Calculated properties

The (1 1 1) facet of pyrochlore gadolinium stannate was studied in r2SCAN (remark: may be polar), where its surface energy per unit area equals 1.66 J/m². Within anisotropic Eliashberg theory in r²SCAN, Mo4N3 in Imm2, #44 is found to have a Tc (anisotropic Eliashberg, r2SCAN, any SOC correction included) of 11.4 K. La3WO6(BO3) in P63, #173 was studied in HSE06, where its phonon thermal conductivity along a at 300 K from the BTE with HSE06 force constants equals 1.69 W/(m·K), its lattice thermal conductivity along the b axis at 300 K from the Boltzmann transport equation with HSE06 equals 1.69 W/(m·K), its lattice thermal cond. κ_latt ∥ c (T = 300 K, HSE06, Boltzmann eq.) equals 1.98 W/(m·K), its Λ at κ_cum/κL = 0.5 (HSE06 phonon BTE, 300 K) equals 19.5 nm, its orientation-averaged phonon thermal conductivity at 300 K excluding phonon-isotope scattering (BTE with the HSE06 hybrid functional) equals 1.85 W/(m·K) and its four-phonon scattering rate normalized to the total rate for heat-carrying phonons at 300 K (BTE at the HSE06 level) equals 9.0 %. The (1 1 2) facet of V5Ge3 in I4/mcm, #140 was studied in r2SCAN, where its surface energy per unit area equals 1.89 J/m². aluminum nitride was studied in r2SCAN, where its formation enthalpy equals -1.64 eV atom⁻¹. When it is measured, the formation enthalpy is -318 kJ/mol, or -1.648 eV/atom (hexagonal, 298 K). CaCd2S3 in Imm2, #44 was studied in r²SCAN+rVV10, where its κL along a at 300 K (BTE, r2SCAN) equals 5.78 W/(m·K), its κL along b at 300 K (r2SCAN, phonon BTE) equals 3.32 W/(m·K), its κL,c(300 K) from DFT (r2SCAN) + phonon BTE equals 3.02 W/(m·K), its mean free path above which phonons carry half of the heat at 300 K (Boltzmann transport, r²SCAN) equals 24.3 nm, its average lattice thermal conductivity κL at 300 K without isotope scattering (Boltzmann transport equation, r2SCAN) equals 4.10 W/(m·K) and its proportion of heat-carrying phonon scattering due to four-phonon interactions in an r2SCAN BTE calculation at 300 K equals 20.9 %. Within r2SCAN, SrZrGeO5 in C2/c, #15 is found to have a highest directional κL at 300 K (r2SCAN) of 3.07 W/(m·K). Within r²SCAN+U, MnTiO4 in P21/c, #14 is found to have a largest atomic magnetic moment of 2.55 μB, a spontaneous magnetization of 0.00 T and an energy by which FM order is favored over the best competing order of -4 meV per magnetic atom. ZrHg in P4/mmm was studied in rev-vdW-DF2, where its mass density equals 11.54 g/cc, its energy relative to competing phases equals -53 meV/atom and its total density of states (TDOS) at EF equals 1.03 per eV per atom. Within r²SCAN+U, Zn2Mo3O8 in P63mc is found to have a net magnetization of 0.00 μ_B/atom. BeCdSn2As4 in I-4, #82 was studied in r2SCAN, where its volume per atom equals 25.1 Å^3/atom. PtSnSe in P213 was studied in strained cells' levels (r²SCAN, without spin-orbit coupling), where its hole deformation potential equals 2.1 eV. Within Boltzmann equation in the hybrid HSE06, silver titanate in C2/c, #15 is found to have a HSE06 average phonon linewidth-to-frequency ratio at 300 K of 12.2 %. CdZn2O3 in Cc (temperature: 300, mass of: O, mass: 48.0) was studied in Boltzmann equation in r²SCAN, with O's mass set to 48, where its relative coherence contribution to the lattice thermal conductivity at 300 K (BTE, r2SCAN, one element's mass changed) equals 3.01 %, its 4-phonon to total scattering rate ratio τ_4ph⁻¹/τ_tot⁻¹ for heat-carrying modes with one element's mass rescaled (phonon BTE, r2SCAN, 300 K) equals 10.5 %, its phonon MFP at 50% κL accumulation at 300 K from the r2SCAN BTE with the atomic mass of one element modified equals 42.5 nm, its r2SCAN phonon thermal conductivity in the a direction at 300 K from Boltzmann transport theory with one element's mass artificially altered equals 8.39 W/(m·K), its b-axis lattice thermal conductivity at 300 K (BTE, r2SCAN) with the atomic mass of one element changed equals 7.09 W/(m·K) and its r²SCAN Boltzmann transport lattice thermal conductivity κ_lat along c at 300 K with an artificial mass for one element equals 8.25 W/(m·K). Within r2SCAN, CaY2Te4 in Pnma is found to have a compression modulus of 43 GPa. Within r2SCAN, Hf4GaSi in P4/mcc, #124 is found to have a mass density of 11.83 g/cc, an energy relative to competing phases of -2 meV/atom, a cohesive energy per atom of 6.17 eV atom⁻¹ and a total density of states (TDOS) at EF of 0.59 per eV per atom. Y3Ir2In3 in P-62m was studied in r2SCAN, where its ⟨ε2^inter⟩ (λ = 800–2500 nm) equals 53.4, its mean absorption cross section per unit volume of a small sphere in water at wavelengths from 700 to 1350 nm equals 4.8 μm² per μm³ and its mean absorption cross section per unit volume of a small sphere in water at wavelengths from 400 to 700 nm equals 19.8 μm² per μm³. Within r²SCAN, of the electrons alone, at long wavelengths, Cu2ZnSiSe2S2 in Pmn21, #31 is found to have a linear birefringence of 0.164 and a refractive index n of 2.709. The (110) surface of Ag3Au5 in Cmmm was studied in r2SCAN, where its surface energy per unit area equals 1.05 J/m². CuInSnSe4 in I-4 was studied in r2SCAN, where its mass density equals 5.37 g/cc, its energy relative to competing phases equals 6 meV/atom and its cohesive energy per atom equals 3.30 eV atom⁻¹. In experiments on CuInSnSe4 (tetragonal), the density is 5.58 g/cm³ (calculated from X-ray cell). Sc2InO in P63/mmc (temperature: 300) was studied in r2SCAN (remark: without scattering by electrons; metallic, and in good metals electrons carry most of the heat; the lattice part leaves out scattering by electrons, so may be too high), where its κL along the highest-κ direction at 300 K (r2SCAN, BTE) equals 11.58 W/(m·K), its average lattice thermal conductivity κL at 300 K without isotope scattering (Boltzmann transport equation, r2SCAN) equals 10.23 W/(m·K), its κL along a at 300 K (BTE, r2SCAN) equals 11.58 W/(m·K), its κL along b at 300 K (r2SCAN, phonon BTE) equals 11.58 W/(m·K) and its κL,c(300 K) from DFT (r2SCAN) + phonon BTE equals 7.46 W/(m·K). Within r²SCAN+D4, silicon monotelluride in Cmc21, #36 is found to have a volume per atom of 29.0 Å^3/atom. Within r2SCAN, the (1 0 0) facet of Mg2NbN3 in Cmc21, #36 is found to have an E_vac − E_VBM of 4.87 eV. wurtzite magnesium telluride was studied in r²SCAN+rVV10, Reuss's bound at 300 K, where its vdW-corrected r2SCAN Reuss bound on the bulk modulus at T = 300 K equals 37.8 GPa.